Computed values

According to DFT (LDA), Sc2MgSiO6 (R-3) has a GH of 95.89 GPa, a Young's modulus (Voigt–Reuss–Hill average) of 240.1 GPa, a stiffness matrix element C11 of 359.0 GPa, a stiffness matrix element C12 of 142.9 GPa and a stiffness matrix element C13 of 57.98 GPa.
According to PET-OMat-S (machine-learned potential), ReTiAs2 (Pmc2_1) has a GH of 77.62 GPa, a Young's modulus (Voigt–Reuss–Hill average) of 198.1 GPa, a Poisson's ratio from the Hill-averaged bulk and shear moduli of 0.276, a longitudinal sound velocity vl (polycrystalline) of 5.081 km/s, a transverse elastic wave velocity in the polycrystal of 2.827 km/s and an elastic Debye temperature θD of 368.8 K.
At the PET-OMat-S (machine-learned potential) level, V2CoMg (F-43m) shows a GH of 43.23 GPa, a Young's modulus (Voigt–Reuss–Hill average) of 116.5 GPa, a stiffness matrix element C11 of 194.7 GPa, a stiffness matrix element C12 of 93.06 GPa, a stiffness matrix element C44 of 38.79 GPa and a Poisson's ratio from the Hill-averaged bulk and shear moduli of 0.347.
According to MACE-MPA-0 (machine-learned potential), InSc3YN5 (Imm2) has a GH of 125.3 GPa, a Young's modulus (Voigt–Reuss–Hill average) of 304.3 GPa, a Poisson's ratio from the Hill-averaged bulk and shear moduli of 0.214, a longitudinal sound velocity vl (polycrystalline) of 7.958 km/s, a transverse elastic wave velocity in the polycrystal of 4.801 km/s and an elastic Debye temperature θD of 681.4 K.
According to PET-MAD-S 1.6 (machine-learned potential), Sn2AgSb (Imma) has a GH of 16.78 GPa, a Young's modulus (Voigt–Reuss–Hill average) of 45.82 GPa, a highest Γ-point phonon frequency of the simulation cell of 139.6 cm-1, an energy relative to the R-3m ordering of 36.26 meV/atom, a Poisson's ratio from the Hill-averaged bulk and shear moduli of 0.366 and a longitudinal sound velocity vl (polycrystalline) of 3.280 km/s.
According to MACE-MPA-0+D3(BJ) (machine-learned potential), InSiS3 (P-31m) has a GH of 17.65 GPa, a Young's modulus (Voigt–Reuss–Hill average) of 44.97 GPa, a stiffness matrix element C11 of 113.9 GPa, a stiffness matrix element C12 of 37.80 GPa, a stiffness matrix element C13 of 9.60 GPa and a stiffness matrix element C33 of 29.55 GPa.
According to rev-vdW-DF2, LiGeBiTe3 (P3m1) has a GH of 19.84 GPa, a Young's modulus (Voigt–Reuss–Hill average) of 49.75 GPa, a stiffness matrix element C11 of 68.04 GPa, a stiffness matrix element C12 of 19.26 GPa and a stiffness matrix element C13 of 20.64 GPa.
According to PET-MAD-S 1.6 (machine-learned potential), SrCa5Te6 (C2/m) has a GH of 24.68 GPa, a Young's modulus (Voigt–Reuss–Hill average) of 61.28 GPa, a Poisson's ratio from the Hill-averaged bulk and shear moduli of 0.241, a longitudinal sound velocity vl (polycrystalline) of 4.070 km/s, a transverse elastic wave velocity in the polycrystal of 2.376 km/s and an elastic Debye temperature θD of 243.7 K.
When Ti (P63/mmc) is measured, the shear modulus is 43.8 GPa (293 K) and the Poisson's ratio is 0.32 (commercially pure). When Ti (hcp) is measured, the Young's modulus is 116 GPa (average). At the GFN1-xTB (tight binding) level, Ti (Fm-3m) shows a GH of 61.59 GPa, a Young's modulus (Voigt–Reuss–Hill average) of 162.9 GPa, a stiffness matrix element C11 of 222.6 GPa, a stiffness matrix element C12 of 118.5 GPa, a stiffness matrix element C44 of 68.90 GPa and a Poisson's ratio from the Hill-averaged bulk and shear moduli of 0.323.
At the PET-OMat-S (machine-learned potential) level, NiIrMnCr (Pmmm) (remark: not the ground state) shows a GH of 119.4 GPa, a Young's modulus (Voigt–Reuss–Hill average) of 248.7 GPa, a Poisson's ratio from the Hill-averaged bulk and shear moduli of 0.041, a longitudinal sound velocity vl (polycrystalline) of 4.556 km/s, a transverse elastic wave velocity in the polycrystal of 3.152 km/s and an elastic Debye temperature θD of 441.5 K.
At the PET-OMat-S (machine-learned potential) level, PdSrSb (P6_3/mmc) shows a GH of 17.73 GPa, a Young's modulus (Voigt–Reuss–Hill average) of 47.95 GPa, a stiffness matrix element C11 of 105.2 GPa, a stiffness matrix element C12 of 76.10 GPa, a stiffness matrix element C13 of 34.80 GPa and a stiffness matrix element C33 of 50.31 GPa.
At the MACE-MPA-0 (machine-learned potential) level, Au2VTa5 (P-4m2) shows a GH of 70.70 GPa, a Young's modulus (Voigt–Reuss–Hill average) of 189.5 GPa, a stiffness matrix element C11 of 324.1 GPa, a stiffness matrix element C12 of 126.5 GPa, a stiffness matrix element C13 of 134.3 GPa and a stiffness matrix element C33 of 345.1 GPa.
According to MACE-MPA-0 (machine-learned potential), Sc2HfO (P63/mmc) has a GH of 67.83 GPa, a Young's modulus (Voigt–Reuss–Hill average) of 171.0 GPa, a stiffness matrix element C11 of 245.2 GPa, a stiffness matrix element C12 of 89.84 GPa, a stiffness matrix element C13 of 60.52 GPa and a stiffness matrix element C33 of 179.1 GPa.
At the MACE-MPA-0 (machine-learned potential) level, GaCu2AuMg4 (R-3m) shows a GH of 24.51 GPa, a Young's modulus (Voigt–Reuss–Hill average) of 64.89 GPa, a stiffness matrix element C11 of 109.9 GPa, a stiffness matrix element C12 of 42.62 GPa, a stiffness matrix element C13 of 29.98 GPa and a stiffness matrix element C33 of 126.4 GPa.
At the PBEsol+D3(BJ) level, Cs2RbAsF6 (Fm-3m) shows a GH of 14.61 GPa, a Young's modulus (Voigt–Reuss–Hill average) of 39.34 GPa, a stiffness matrix element C11 of 93.38 GPa, a stiffness matrix element C12 of 17.31 GPa and a stiffness matrix element C44 of 6.70 GPa.
At the GFN1-xTB (tight binding) level, Ga3BP4 (Amm2) shows a GH of 41.07 GPa, a Young's modulus (Voigt–Reuss–Hill average) of 105.7 GPa, a Poisson's ratio from the Hill-averaged bulk and shear moduli of 0.287, a hardness (Vickers, empirical estimate) of 6.202 GPa, a longitudinal sound velocity vl (polycrystalline) of 6.192 km/s and a transverse elastic wave velocity in the polycrystal of 3.384 km/s.